PtSn4-type IrSn4(110) surface, thickness t = 5.6 Å / PBE / surface energy: 0.50 J/m²
magnesium zinc silicide (Mg2ZnSi2) (space group No. 13), (001) surface, thickness t = 6.7 Å / PBEsol / computed band gap: 0.00 eV
GeSiO4 (space group P21) / PET-OMAD-S+D3(BJ) (machine-learned potential) / volume: 14.9 Å³ per atom
TaRu3 (space group Pm-3m), (111) surface, 4.5 Å film / PET-OMAD-S (machine-learned potential) / surface energy: 2.45 J/m²
HfTiSiGe (space group Pm) / MACE-MPA-0 (machine-learned potential) / bulk modulus: 142 GPa
CdSiCS(11-20) surface (space group No. 156), thickness t = 6.7 Å / AM05 / ionization potential: 4.59 eV
In2GaAlSb4 (space group Cm), (010) surface, 4.5 Å film / r2SCAN / surface energy: 0.42 J/m²
C54 TiSi2 (space group Fddd), (010) surface, 6.1 Å film / PBE / work function: 4.69 eV [observed: TiSi2 (Fddd): work function 3.95 eV]
TiCo2Al (space group P4/mmm), neutral Co-on-Ti antisite, 32-atom cell, from the pure elements / SevenNet-l3i5 (machine-learned potential) / formation energy: 0.75 eV
CuInP2Se6 (space group P-31c) / PBE+D3(BJ) / lattice constant a: 6.356 Å / lattice constant c: 12.97 Å / density: 5.225 g/cm³ / mean distance to the nearest neighbour: 2.315 Å / mean spacing of the layers: 6.487 Å [observed: a = 6.395 Å (trigonal)]
intermetallic RuPdZnPb(110) surface (space group No. 99), thickness t = 4.6 Å / PBEsol / surface energy: 0.94 J/m²
wurtzite GaP, Ga(i)^{×} center, cell size N_atoms = 36 / PBEsol / largest shift of a host atom: 0.143 Å